Calculated properties

r²SCAN on r²SCAN+rVV10 geometries predicts that a free-standing ZrO2 slab (parent phase: monoclinic P21/c, orientation: (-111), cation layers: 6) (with 2 H2O taken up on each face, doped with 2 Y for Zr and 1 O vacancy per 44 Å² cell, dopants in the middle layers) (remark: not checked against measurements) has a solution energy relative to bixbyite Y2O3 and monoclinic ZrO2 of 0.704 eV per Y.
r2SCAN predicts that one N atom replacing one O atom in amorphous Ga-Zn oxide (Ga:Zn atomic ratio 2:1) (remark: a learned potential made the glass; not checked against measurements, and a related check on crystals missed) has a SD of the (+1/-1) CTL over sites of 0.22 eV and an intersite standard deviation of the height of the (+1/-1) level above the top of the valence band of 0.30 eV.
r²SCAN+rVV10 predicts that wurtzite GaN doped with 16.7% Fe on the cation sites (stress-free, one quasi-random Ga40Fe8N48 cell, single domain) (remark: not checked against measurements; an electronic state is unsure) has an elastic constant C11 of 340 GPa, an elastic constant C12 of 140 GPa, an elastic constant C13 of 109 GPa, an elastic constant C33 of 372 GPa and an elastic constant C44 of 87 GPa.
RPBE//rev-vdW-DF2 gives the reaction RhCp(CO)* → Rh(CO)* + (Cp)* on Rh(100) (remark: this method puts whole depositions too far uphill; a ligand is bound by another atom than usual; an adsorbate's ring lies on the surface, and has nearly left its metal) an energy of reaction with all species adsorbed separately of -0.51 eV.
r2SCAN gives an O atom (bonded to 2 In and 2 Zn; 2.53 Å from the defect) at an O vacancy holding one H (charge +1; as H on metal; the missing O was bonded to 4 In and 1 Zn; nearest metals Zn at 2.1 Å, In at 2.3 Å, In at 2.3 Å, In at 2.5 Å and In at 2.7 Å) in amorphous In-Zn oxide (In:Zn = 2:1) (remark: such values missed their lab check; a learned potential made the glass; the sign means little, as η is near 1) a ¹⁷O quadrupole coupling C_Q (eQV_zz/h) of -3.43 MHz and an asymmetry parameter η of the electric field gradient tensor of 0.95.
PBEsol predicts that Fe (elemental iron) (Im-3m) (in tension along [110], other stresses relaxed) has a min. phonon freq. (10% tensile strain, small-supercell q-points, excl. Γ acoustic modes, imaginary if < 0) of 3.96 THz.
RPBE + harmonic transition-state theory on rescaled rev-vdW-DF2 geometries and vibrations gives O out-diffusion at the Si-terminated C49-TiSi2(021) surface (axes a < c < b, 1.2 O atoms/nm², from its most stable site up to 2.37 Å deep to that on the surface) (remark: not checked against measurements; the real surface would probably be partly covered by its own adatoms; metastable, as a structure with a displaced host atom lies lower; the saddle leads to a state with a displaced host atom) a rate constant at 200 °C expressed as log₁₀(k/s⁻¹) of 9.7, a rate constant at 300 °C expressed as log₁₀(k/s⁻¹) of 10.3 and a rate constant at 400 °C expressed as log₁₀(k/s⁻¹) of 10.6.
collision theory for hard spheres 5 Å across gives the bimolecular gas-phase insertion step GeH2 + Ta(CH3)3Cl2 → Ta(GeH2Cl)(CH3)3Cl (remark: not checked against measurements; no saddle was found, and the real rate may be far lower; may be far slower at low pressure) an upper bound on log10 k_HPL at 100 °C (k in cm³/molecule/s) of -9.5, an upper bound on log10 k_HPL at 200 °C (k in cm³/molecule/s) of -9.5, an upper bound on log10 k_HPL at 300 °C (k in cm³/molecule/s) of -9.5 and an upper bound on log10 k_HPL at 400 °C (k in cm³/molecule/s) of -9.4.
RPBE//rev-vdW-DF2 gives the reaction Ni(CH2CHCH2)2* → Ni(CH2CHCH2)(CH2CCH2)* + H* on Ni-terminated δ-Ni2Si(100) (axes b < a < c) precovered with 2.9 CH2CHCH2 per nm² (1.05 nm² cell) (remark: the layer rearranges into a higher form than its reference, and a lower one may exist) a transition-state energy relative to the gas-phase reactant of 2.63 eV.
transition-state theory on RPBE//r²SCAN+rVV10 predicts that the reaction SiH2Cl2(g) + H* → SiH2Cl* + HCl(g) (exchange with a surface group; the molecule's Si atom gives one of its own H atoms to the leaving group, and takes the surface's) at a surface Si atom on SiC (4H polytype, (11-20) face, H-covered) (1.07 nm² cell) (remark: not checked against measurements; a lower path may exist) has a log10 of the number of barrier crossings per second per free site from the gas at 1 Torr and 1100 °C of -7.7, a log10 of the number of barrier crossings per second per free site from the gas at 1 Torr and 1350 °C of -5.9 and a log10 of the number of barrier crossings per second per free site from the gas at 1 Torr and 1600 °C of -4.5.
r²SCAN with half a core hole predicts that an O atom (neighbours Ga at 1.85 Å (which has 4 O), Ga at 1.89 Å (5 O), In at 2.28 Å (6 O)) in non-crystalline In-Ga oxide of metal composition In:Ga = 1:2 (defect-free, quenched sample 1, 1 eV broadening, energy scale calibrated to ZnO's measured peak) (remark: such values missed their lab check; a learned potential made the glass) has an O K-edge absorption threshold (taken at a cross-section of 0.25 Mb) of 532.24 eV, a spectral centroid Ec of the oxygen K-edge absorption in the range 528 to 548 eV of 538.91 eV, an O K-edge NEXAFS peak position (1st of 3) of 534.5 eV, an O K-edge absorption peak energy (2nd of 3 peaks) of 538.5 eV and an O K-edge photoabsorption peak location (no. 3 of 3) of 541.2 eV.
ωB97M-V/SMD//B3LYP-D4 gives the second transition state in the aqueous oxidation of the Si-H bond of Si(OH)-H on an edge of a ten-atom cage cut from silicon and capped with H, as on a (100) face (a cluster model of silicon) by H2O2 with F⁻ (3 further explicit waters, etchant at 1 mol/L, its parts already together, multistep oxidation; at this point: H-O forms, Si-H breaks, O-O breaks and H transfer) a WBI of the Si–H bond to the leaving group of 0.55, an IAO net charge q(Si) of the central atom of 0.91 e and an intrinsic atomic orbital (IAO) charge of the departing hydrogen of -0.17 e.
r²SCAN-D4/SMD//B3LYP-D4 gives HF attack on Ge(OH)3-F with Ge–F cleavage in water (3 further explicit waters, etchant at 1 mol/L, associative path) (remark: this method missed its lab check) a ΔG‡ at 25 °C (maximum rise in G from the reactants or any prior minimum) of 27.0 kJ/mol and a lg(k/s⁻¹) per bond from Eyring theory at 25 °C and c(etchant) = 1 mol/L of 8.1.
LAK on r²SCAN geometries predicts that an In atom (bonded to 4 O; to 5 O without the defect; 2.74 Å from the defect) at an O vacancy (charge +2; the missing O was bonded to 2 In, 1 Ga and 1 Zn; nearest metals Zn at 2.3 Å, In at 2.5 Å, In at 2.7 Å, Ga at 2.9 Å and In at 3.1 Å) in amorphous 3:1:1 indium-gallium-zinc oxide (remark: such values missed their lab check, which had only other elements; a learned potential made the glass) has an indium-115 quadrupolar coupling C_Q of -317 MHz.
HSE06 gives a Zr dopant on a Mg site in rocksalt magnesium monoxide (net spin 0 μB at charge +2 and 1 μB at charge +1) (remark: such values missed their lab check) a 0 K emission peak width (FWHM) for capture of a VBM hole by the +1 charge state of 0.75 eV.
HSE06 predicts that Rh on Zr's site in monoclinic ZrO2 (P21/c) (charge -2, spin 1/2, about C1 symmetry, nucleus: O with 3 Zr at 2.08 to 2.15 Å, 2.85 Å from the atom with the most spin) (remark: this charge is never the stable one) has a ¹⁷O Fermi contact term of -3.24 MHz, an electron–nuclear dipolar coupling constant T for ¹⁷O (A∥ = A_iso + 2T) of -0.99 MHz, a ¹⁷O quadrupole coupling constant of 2.10 MHz, a ηQ of 0.39, a Voronoi atomic spin population ρ of 0.005 electrons and a site-projected net spin of p character (PAW sphere) of 0.003 electrons.
LC-ωPBE-D3(BJ)/SMD//B3LYP-D4 with no outer waters predicts that the aqueous conversion of [Ba(H3SiO4)(H2O)8]⁺ (capped square antiprismatic, singlet, ligand bound by 1 OH, protonated at O ×2 and coordinated O) to [Ba(H3SiO4)(H2O)6]⁺ (dodecahedral, singlet, ligand bound by 1 O and 1 OH, protonated at O ×2 and coordinated O) (balanced by liquid water; ligand, in any protonation state: silicate) (remark: not checked against measurements) has a ΔG° at 25 °C of -4.4 kJ/mol.
HSE06 predicts that a Si dopant on a Ga site adjacent to an O dopant on an As site in zincblende gallium monoarsenide (F-43m) (charge -1, spin 1/2, about Cs symmetry) (remark: this charge is never the stable one) has a total spin population on the As atoms of 0.39 electrons, a total spin population on the Ga atoms of 0.58 electrons, a total spin population on the O atoms of 0.03 electrons and a total spin population on the Si atoms of 0.00 electrons.
optB86b-vdW on r²SCAN geometries gives a Ga dopant on a N site in Ti2N (dititanium nitride) (P4_2/mnm) (rich limits set by the pure elements or spontaneous vacancies, ignoring other compounds) (remark: not checked against measurements) a Ga impurity formation energy in the Ti-rich limit, referenced to bulk Ga of 2.54 eV and a Ga impurity formation energy in the N-rich limit, referenced to bulk Ga of 6.89 eV.
r²SCAN+rVV10 predicts that initially bare α-Al2O3(1-102), after adsorbing 4.1 HBr per nm² (1.22 nm² cell) has a HOMO level of the slab's upper half relative to vacuum of -7.96 eV and a lowest empty level of the top half of the slab, measured from vacuum of -2.83 eV.
r2SCAN predicts that Mo-site Ru at the symmetric tilt grain boundary with (112) boundary plane and [1-10] tilt axis in C11b MoSi2 (one solute atom per 0.82 nm²) (remark: not checked against measurements) has a min E_seg vs. substitutional solute in bulk MoSi2 (E_seg < 0: segregation favored) of -0.33 eV.
r²SCAN ΔSCF on r²SCAN+rVV10 geometries predicts that a surface Ga atom (bonded to 3 N, and to C of the adsorbate; 0.1 Å below the adsorbate-free surface's top heavy atom) beside intact adsorbed hexafluoroacetylacetone (enol) on clean GaN(10-10) (coverage 1.01 per nm²) (remark: its lab check passed, but had no case like this; its calibration, in a metal, may not carry over; at best metastable, as a reacted form is lower) has a Ga 2p3/2 binding energy (referenced to the vacuum level of the adsorbate-free surface, calibrated to one measured line) of 1122.25 eV.
r²SCAN+rVV10//rev-vdW-DF2 gives the reaction Ru(C6H6)(chd)* + O* → Ru(cyclo[CCHCHCHCHCH])(chd)* + OH* on Ru(10-15) precovered with 5.9 O per nm² (1.69 nm² cell, chd: 1,3-cyclohexadiene) (remark: the same calculation in rev-vdW-DF2 missed its lab check on clean surfaces' barriers; the layer rearranges into a higher form than its reference, and a lower one may exist; the search may have missed a lower arrangement of the layer; the clean surface's cell may differ in width) a transition-state energy relative to that on the clean surface, both referenced to the gas phase of 1.83 eV.
HSE06 at r²SCAN's lattice predicts that a P dopant on a Si site adjacent to a B dopant on a Ge site in zincblende Si0.5Ge0.5 (an ordered alloy, charge 0, C3v symmetry, local vibrational mode: the 3rd highest of 5, 2-fold degenerate, in a phonon gap) (remark: its lab check passed, but had no case like this) has a vibrational wavenumber in the harmonic approximation using a cell with 64 sites and a single k point of 335 cm⁻¹.
HSE06 on r²SCAN+rVV10 geometries predicts that Pca2₁ ZrO2 with 3.12% Al on cation sites and 1.56% H on anion sites (stress-free, one quasi-random Zr31AlO63H cell, lowest unconstrained path found for polarization reversal in 32 formula units) has a calculated energy gap (at the transition state) of 5.54 eV.
LDA gives polar orthorhombic (Pca21) Hf0.5Zr0.5O2 with Sr on 6.25% of the cation sites and Ta on 12.5% of the cation sites (stress-free, one quasi-random Hf13Zr13Ta4Sr2O64 cell, single domain, axis 1 the long one and 3 along the polarization as counted from fluorite) (remark: not checked against measurements) an elastic constant C11 of 370 GPa, an elastic constant C22 of 382 GPa, an elastic constant C33 of 390 GPa, an elastic constant C23 of 139 GPa, an elastic constant C13 of 131 GPa and an elastic constant C12 of 156 GPa.
RPBE//rev-vdW-DF2 gives Ni(PF3)* dissociation to Ni* + PF3* over Al-terminated Ni2Al3(10-11) (remark: the barrier may be too low, as DFT didn't follow the whole path; an earlier saddle may be higher) a forward barrier Ea,fwd, referenced to the adsorbed reactant of 0.95 eV.
detailed balance with unit sticking on r²SCAN+rVV10//rev-vdW-DF2 predicts that Al(CH3O)(CH3)2/D0_23-ZrAl3(110) (Al-terminated) (remark: the same calculation in rev-vdW-DF2 missed its lab check on binding energies; some starts fell apart, so it may be short-lived) has a log10 of the thermal desorption rate constant k_des in s⁻¹ at 200 °C of -3.5, a log10 of the thermal desorption rate constant k_des in s⁻¹ at 300 °C of 0.3 and a log10 of the thermal desorption rate constant k_des in s⁻¹ at 400 °C of 3.0.
PBEsol (partly with r²SCAN force constants) + T-matrix and Boltzmann transport gives a Sr dopant on a Ga site in ZnInGaO4 (IGZO) (R3m) (ordered model, charge -1, no free-carrier scattering, 1e20 defects/cm³, averaged over directions) (remark: the same calculation in r2SCAN missed its lab check on dopants that give free carriers; the real, disordered material conducts heat much less well) a LTC at 300 K with the defect modelled solely by its mass difference ΔM of 22.6 W/(m K).
optB88-vdW//rev-vdW-DF2 predicts that the reaction HI* → H* + I* on Si-terminated Mo3Si(110) precovered with 6.7 I per nm² (1.35 nm² cell) (remark: the same calculation in rev-vdW-DF2 missed its lab check on clean surfaces' barriers; any barrier to entering the layer is left out) has a transition-state energy relative to the gas-phase reactant of 0.11 eV.
r²SCAN-D4/SMD//B3LYP-D4 predicts that the aqueous etch step in which HF2⁻ breaks the Si-O bond of the Ga-silicate cluster Si(OH)3-OGa(OH)2(H2O) (3 further explicit waters, etchant at 1 mol/L, associative path) (remark: this method missed its lab check; includes the metal's uptake of water; the metal may hold too few waters; forms with a further bridge, which can be much lower, were left out) has a complexation free energy at 25 °C (reactant complex minus separated reactants) of -32.5 kJ/mol.
transition-state theory on r²SCAN+rVV10 gives the reaction N-H* + Ta(OEt)5 → N-Ta(OEt)4* + EtOH (first ligand exchange) on β-Si3N4(0001) functionalized with 6.0 NH2 and 6.0 NH per square nanometer (1.50 nm² cell) (remark: this method missed its lab check on barriers; the products lie above the transition state) a common logarithm of the rate coefficient in s⁻¹ for reaction from the adsorbed state at T = 100 °C of 2.5, a common logarithm of the rate coefficient in s⁻¹ for reaction from the adsorbed state at T = 200 °C of 4.7, a common logarithm of the rate coefficient in s⁻¹ for reaction from the adsorbed state at T = 300 °C of 6.1 and a common logarithm of the rate coefficient in s⁻¹ for reaction from the adsorbed state at T = 400 °C of 7.1.